First-principles data

DD-PBE0 on HSE06 geometries predicts that a Ga monovacancy neighboring Si at the Ga position in 3C-gallium(III) phosphide (charge -1, spin 1/2, about C1 symmetry, nucleus: P with 3 Ga at 2.31 to 2.33 Å, 3.63 Å from the atom with the most spin) (remark: rough, as it's sensitive to the k-mesh; the isotropic part lacks core polarization) has an isotropic hfcc a(³¹P) of 25.9 MHz and an anisotropic part of the ³¹P hyperfine tensor, (A∥ − a_iso)/2 of 5.86 MHz. HSE06 gives P at the Si position neighboring P at the Si position in sinoite (disilicon dinitride oxide) (charge -1, spin 1/2, about C1 symmetry, nucleus: P with 1 O at 1.62 Å and 1 N at 1.73 Å, part of the defect and with the most spin) (remark: this charge is never the stable one; the isotropic part lacks core polarization) an isotropic hfcc a(³¹P) of 217 MHz and an anisotropic part of the ³¹P hyperfine tensor, (A∥ − a_iso)/2 of 295 MHz. PBEsol on HSE06 geometries gives a P antisite on the In site neighboring N at the P position in zinc-blende indium(III) phosphide (F-43m) (charge +1, spin 1/2, about C3v symmetry, nucleus: P with 1 P at 2.26 Å and 3 In at 2.61 to 2.65 Å, 4.57 Å from the atom with the most spin, mean of 3 alike) (remark: this charge is never the stable one; the isotropic part lacks core polarization; in a test radical the isotropic part was over 25% off the all-electron value) an isotropic hfcc a(³¹P) of 10.6 MHz and an anisotropic part of the ³¹P hyperfine tensor, (A∥ − a_iso)/2 of 7.73 MHz.